## Au2FeCoF12 (P-1)
TASK results
largest spin moment on one atom: 4.299 μB

## VAlF5 (Immm), (001) surface, 7.6 Å film
PBEsol+U results
largest spin moment on one atom: 2.840 μB

## CrSbSe (P213)
mBJ results
largest spin moment on one atom: 2.932 μB

## BaCuCoF6 (C2)
r2SCAN results
largest spin moment on one atom: 2.835 μB

## Ba2PrSbO6 (R-3)
r2SCAN results
largest spin moment on one atom: 1.837 μB

## AgAu2Mn (100) surface (I-4m2), 4.0-Å-thick slab
HSEsol results
largest spin moment on one atom: 4.642 μB

## H4FeO2Br2 (C2/m)
TASK results
largest spin moment on one atom: 3.713 μB

## WZn2MnO6 (R3)
PBEsol results
remark: not the ground state
largest spin moment on one atom: 4.032 μB